DFT results

| Crystal | System | Theory | Remark | Result |
|---|---|---|---|---|
| amorphous Ga2O3 | Ga atom (bonded to 4 O; 3.76 Å from the defect) at an O vacancy (charge 0; the missing O was bonded to 3 Ga; nearest metals Ga at 1.6 Å, Ga at 1.6 Å, Ga at 2.7 Å, Ga at 3.1 Å and Ga at 3.6 Å) | DFT-r2SCAN | such values missed their lab check; a learned potential made the glass | quadrupole coupling C_Q of ⁷¹Ga 21.9 MHz; field-gradient asymmetry η 0.42 |
| amorphous indium-gallium oxide (1:2 In:Ga) | Ga atom (bonded to 5 O; 3.12 Å from the defect) at interstitial H (charge -1; as H on metal; nearest metals Ga at 1.7 Å, In at 2.1 Å, Ga at 2.5 Å, Ga at 3.1 Å and Ga at 3.4 Å) | HSE06 on r2SCAN geometries | such values missed their lab check; a learned potential made the glass; usually not the lowest form at this charge | quadrupole coupling C_Q of ⁷¹Ga 15.9 MHz |
| a-In–Ga–Zn–O with cation ratio In:Ga:Zn = 1:2:1 | Ga atom (bonded to 4 O; to 5 O without the defect; 2.26 Å from the defect) at an O vacancy (charge +2; the missing O was bonded to 1 In and 3 Ga; nearest metals In at 2.0 Å, Ga at 2.3 Å, Ga at 2.3 Å, Ga at 2.6 Å and Ga at 3.4 Å) | DFT-r2SCAN | such values missed their lab check; a learned potential made the glass; includes a lasting rearrangement of the glass | quadrupole coupling C_Q of ⁷¹Ga 16.4 MHz; field-gradient asymmetry η 0.41 |
| a-In–Ga–Zn–O with cation ratio In:Ga:Zn = 1:4:1 | Ga atom (bonded to 4 O; 3.74 Å from the defect) at an O vacancy holding one H (charge -1; as H on metal; the missing O was bonded to 1 In and 3 Ga; nearest metals Ga at 1.8 Å, Ga at 2.0 Å, In at 2.5 Å, Ga at 2.5 Å and Ga at 3.1 Å) | HSE06 on r2SCAN geometries | such values missed their lab check; a learned potential made the glass; metals trap two of the electrons, and in HSE06 such forms are almost never as stable as charge +1 | quadrupole coupling C_Q of ⁷¹Ga 24.1 MHz |